First-principles data

Crystal, Symmetry, System, Functional, Remark, Result
BaZn(SeO3)2, P21/c, (010) surface, "G0W0 from r²SCAN, with the vacuum from r²SCAN", -, electron affinity by G0W0 1.54 eV; ionisation energy by G0W0 at the most stable face 8.07 eV
Sr6CdHf(BO3)6, R-3, (11-20) surface plane, "G0W0 from r²SCAN, with the vacuum from r²SCAN", about 1.6 eV more on a face of like energy, electron affinity by G0W0 -0.93 eV; ionisation energy by G0W0 at the most stable face 6.10 eV
Sr3WO6, P21/c, (001) surface plane, "G0W0 from r²SCAN, with the vacuum from r²SCAN", from the mean of two faces 0.9 eV apart; about 1.1 eV more on a face of like energy, electron affinity by G0W0 1.17 eV; ionisation energy by G0W0 at the most stable face 6.32 eV
Sr2ZrO4, Pbam, (101) surface plane, "G0W0 from r²SCAN, with the vacuum from r²SCAN", -, electron affinity by G0W0 0.15 eV; ionisation energy by G0W0 at the most stable face 5.89 eV
Sr6ScGa(BO3)6, R-3, (11-20) surface plane, "G0W0 from r²SCAN, with the vacuum from r²SCAN", about 2.2 eV more on a face of like energy, electron affinity by G0W0 -1.84 eV; ionisation energy by G0W0 at the most stable face 6.02 eV
Sm2O3, C2/m, (20-1) surface plane, "G0W0 from r²SCAN, with the vacuum from r²SCAN", 4f levels left out, electron affinity by G0W0 1.44 eV; ionisation energy by G0W0 at the most stable face 7.33 eV
CaH(BH4), Pmn21, (010) surface plane, "G0W0 from r²SCAN, with the vacuum from r²SCAN", a learned potential puts a cut that couldn't be used 0.91 J/m² lower, electron affinity by G0W0 1.89 eV; ionisation energy by G0W0 at the most stable face 8.13 eV
Ag2CdSiS4, I-42m, (001) surface, band alignment in G0W0 (on r²SCAN's bands), -, electron affinity by G0W0 3.86 eV; margin for making hydrogen at pH 7 by G0W0 0.16 eV; margin for making oxygen at pH 7 by G0W0 0.88 eV; limiting margin for splitting neutral water by G0W0 at the most stable face 0.16 eV
LiSi2N3, Cmc21, (110) surface plane, "G0W0 from r²SCAN, with the vacuum from r²SCAN", -, electron affinity by G0W0 -0.33 eV; ionisation energy by G0W0 at the most stable face 7.10 eV
In2Si2O7, C2/m, (110) surface plane, band alignment in G0W0 (on r²SCAN's bands), -, electron affinity by G0W0 3.70 eV
Mg2ZrO4, Pbam, (010) surface plane, "G0W0 from r²SCAN, with the vacuum from r²SCAN", -, electron affinity by G0W0 1.49 eV; ionisation energy by G0W0 at the most stable face 8.05 eV
Ba3(AsO4)2, R-3m, (0001) surface plane, "G0W0 from r²SCAN, with the vacuum from r²SCAN", -, electron affinity by G0W0 -0.91 eV; ionisation energy by G0W0 at the most stable face 6.42 eV